Simulation summary

Ti(OtBu)4 adsorbed on α-cristobalite SiO2(101) with 4.9 single silanols per nm² (coverage 0.61 per nm², intact) was studied in r²SCAN+rVV10, where its deformation energy of the surface equals 0.24 eV, its deformation energy of the adsorbate equals 0.14 eV, its interaction energy of the deformed adsorbate and surface equals -1.70 eV and its nonlocal dispersion term of the adsorption energy equals -0.63 eV.
PH<sub>3</sub> adsorbate on a bare β-Ga<sub>2</sub>O<sub>3</sub>(010) slab (coverage 0.73 per nm², intact) was studied in r²SCAN+rVV10 (remark: the surface is metastable, as it has a lower form), where its deformation energy of the surface equals 0.35 eV, its deformation energy of the adsorbate equals 0.16 eV, its interaction energy of the deformed adsorbate and surface equals -1.76 eV, its nonlocal dispersion term of the adsorption energy equals -0.18 eV, its zero-point energy change on adsorption equals 0.10 eV and its highest harmonic wavenumber of the adsorbate equals 2531 cm-1.
Within r²SCAN+rVV10, Si(CH3)3Cl/RuAl(110) (clean surface) (coverage 1.00 per nm², intact) (remark: at best metastable, as a reacted form is lower in r2SCAN+rVV10) is found to have a deformation energy of the surface of 0.05 eV, a deformation energy of the adsorbate of 0.04 eV, an interaction energy of the deformed adsorbate and surface of -0.98 eV and a nonlocal dispersion term of the adsorption energy of -0.42 eV.
Within r²SCAN+rVV10, NH adsorbed on bare monoclinic ZrO2(-111) (coverage 0.75 per nm², intact) is found to have a deformation energy of the surface of 0.51 eV, a deformation energy of the adsorbate of 0.01 eV, an interaction energy of the deformed adsorbate and surface of -2.91 eV, a nonlocal dispersion term of the adsorption energy of -0.13 eV, a zero-point energy change on adsorption of 0.22 eV and a highest harmonic wavenumber of the adsorbate of 3468 cm-1.